C₂₄H₁₈N₄ (space group P-1) | HSE | theoretical lowest direct bandgap 3.42 eV | theoretical Eg (with SOC) 3.20 eV
Rb₂NaScAt₆ (space group Fm-3m) | r²SCAN+rVV10 | minimum Sc–At interatomic distance 2.96 angstrom | minimum Na–At interatomic distance 3.12 angstrom | minimum Rb–At interatomic distance 4.30 angstrom
LiPuIr (space group P4/nmm) | r²SCAN | minimum Li–Li interatomic distance 2.75 angstrom | minimum Pu–Ir interatomic distance 2.80 angstrom
Sr₃Pt₂Bi₄ (space group C2/m) | r²SCAN+rVV10 | average interband ε₂ between 800 and 2500 nm 29
Ti₆NbPd₅ (space group Immm) | r²SCAN | free-carrier plasma frequency 2.58 eV | rms band velocity at the Fermi level 2.00 ×10⁵ m/s | ρ0λ product 16.6 ×10⁻¹⁶ Ω m² | minimum plasma frequency 2.30 eV | maximum plasma frequency 2.77 eV | ρ0λ along the best axis 15.0 ×10⁻¹⁶ Ω m²
Sr₂TiRuO₆ (space group P4/mmm) | r²SCAN | spectral width of the indefinite-permittivity range 0.86 eV | average interband ε₂ between 800 and 2500 nm 0.11
GdMg2 (space group Fd-3m) | r²SCAN | Vzz(Gd) 6.66 ×10²¹ V/m² | η of the EFG at Gd 0.00 | unsigned quadrupole coupling constant (QCC) of Gd 205 MHz | Gd NQR frequency ν_NQR (highest line) 102 MHz | Vzz(Mg) 0.56 ×10²¹ V/m² | η of the EFG at Mg 0.74
Hf₂NiPd (space group C2/m) | r²SCAN (remark: metallic, and in good metals electrons carry most of the heat) | Pugh's ratio B/G 3.76 | P-wave velocity VP 4.16 km/s | transverse elastic wave velocity vt 1.84 km/s | average elastic wave velocity vm 2.08 km/s | Debye temperature (ΘD) 240 K | κ_min 0.65 W m-1 K-1
FeCoGe₄ (space group I4/mcm) | r²SCAN | CIE L* 81 | a* (CIELAB colour) 2 | CIELAB b* 3 | C* 4
Sc₆RuGe₂ (space group P-62m) | r²SCAN | ε″ (interband, 3 eV) 14 | ε″ (interband, 5 eV) 8.8
KTl₃Cr₂O₈ (space group P-3m1) | HSE | theoretical lowest direct bandgap 3.48 eV | theoretical Eg (with SOC) 3.20 eV | theoretical Eg^dir (with SOC) 3.36 eV
C₅H₃N₂S₂ (space group P2₁) | HSE | highest N on-site moment magnitude within atom-centered spheres 0.28 μB
Pd₅PtAg₄ (space group P4/mmm) | r²SCAN | ε″ (interband, 0.5 eV) 48 | ε″ (interband, 0.75 eV) 36 | ε″ (interband, 1 eV) 28 | ε″ (interband, 1.25 eV) 23 | ε″ (interband, 1.5 eV) 20 | ε″ (interband, 2 eV) 15
MgPt₇Bi₂P₂ (space group I4/mmm) | r²SCAN | DOS at the Fermi level 0.45 per eV per atom
C19H15ClN2O (space group P-1) | r²SCAN+rVV10 | electron effective mass at 5° from the a axis 3.1 m_e | conduction-band effective mass at 5° to the b direction 14 m_e
TlHSO₄ (space group P2₁/m) | r²SCAN | electron DOS mass mde 1.0 m_e | effective density of states at the conduction band edge at room temperature 2.5e+19 cm^-3 | E_CB2 − E_CB1 0.00 eV | hole effective mass 2.4 m_e | hole DOS mass mdh 3.8 m_e | VB effective density of states at room temperature 1.8e+20 cm^-3
La₄VOSe₆ (space group P6₃mc) | r²SCAN | La 5d PDOS per atom integrated over occupied states 1.4 | La 5d-band center vs. VBM (occupied states) -3.00 eV | La 4f PDOS per atom integrated over occupied states 0.2 | La 4f-band center vs. VBM (occupied states) -2.16 eV | V 3d PDOS per atom integrated over occupied states 3.7 | V 3d-band center vs. VBM (occupied states) -0.90 eV
CaPd3Cu2 (space group P6/mmm) | r²SCAN | unscreened Drude plasma energy 4.50 eV | minimum unscreened plasma energy over polarizations 4.27 eV | energy of the lowest-lying plasmon 7.88 eV | −ε1/ε2 at 633 nm 0.37 | solar-weighted absorptance of an optically thick sample 38 % | visible transmittance T_vis at a film thickness of 10 nm 25 %
Ni20Zn3P6 (space group Fm-3m) | r²SCAN | minimum Ni–P interatomic distance 2.15 angstrom | minimum Ni–Zn interatomic distance 2.48 angstrom
CsCePo₂ (space group R-3m) | r²SCAN+rVV10 | in-plane electron effective mass m*ab 14 m_e
C₂₄H₂₆N₄S₂ (space group P-1) | r²SCAN+rVV10 | volume per atom 9 Å3/atom
Ba₂Bi₂Si₄O₁₃ (space group C2/c) | r²SCAN shifted to the HSE06 gap + SOC | refractive index (589 nm, nearly ⊥ bc plane) 1.87 | n(589 nm) at 6° from c 1.92 | refractive index n along [010] at λ = 589 nm 1.92
NiPd₄ (space group I4/mmm) | r²SCAN | volume per atom 14 Å3/atom
hafnium oxide (space group Pbca) | r²SCAN | hole effective mass along the a axis 1.6 m_e | hole effective mass along the b axis 2.6 m_e | effective hole mass along the crystallographic c axis 28 m_e
ZnSc2S4 (space group Pnma) | r²SCAN | bandgap pressure coefficient αP -18.4 meV/GPa | theoretical hydrostatic deformation potential of the gap (dE_g/dlnV) 1.43 eV | theoretical volume deformation potential of the minimum direct band gap 1.43 eV | hydrostatic bulk modulus 77.8 GPa
K₄NaCe₃S₈ (space group R-3m) | r²SCAN+rVV10 | net magnetization 0.0 μB/atom
SnGeAsP (space group P3m1), 119Sn Mössbauer resonance | r²SCAN+rVV10 | tin isomer shift referenced to SnO₂ or CaSnO₃ 1.86 mm/s | Sn quadrupole splitting 0.05 mm/s | Vzz(Sn) -0.60 ×10²¹ V/m² | η of the EFG at Sn 0.00
Mg₃Pt₂Ge₃ (space group Cmcm) | r²SCAN | partial DOS of Pt 5d states at EF per eV and Pt atom 0.22 | partial DOS of Ge 4s states at EF per eV and Ge atom 0.037 | partial DOS of Ge 4p states at EF per eV and Ge atom 0.42
SrNi₂Sn (space group Pmma) | r²SCAN | CIE L* 78 | a* (CIELAB colour) 2 | CIELAB b* 3 | C* 4
BiCu₂O₄ (space group Fddd) | r²SCAN+U | size of the spin moment per copper atom with spin-orbit interaction included 0.62 μB
Sr₂AuP₂ (space group C2/m) | r²SCAN+rVV10 | Au 5d PDOS per atom integrated over occupied states 9.6 | centroid of the occupied Au 5d PDOS (EF = 0) -5.85 eV | P 3p PDOS per atom integrated over occupied states 4.4 | centroid of the occupied P 3p PDOS (EF = 0) -3.21 eV
BaCu₂Sb₂Se₆ (space group P-1), 121Sb Mössbauer resonance | r²SCAN+rVV10 | Sb isomer shift relative to InSb -5.39 mm/s | Mössbauer quadrupole coupling of antimony 5.82 mm/s | Vzz(Sb) -13.3 ×10²¹ V/m² | η of the EFG at Sb 0.87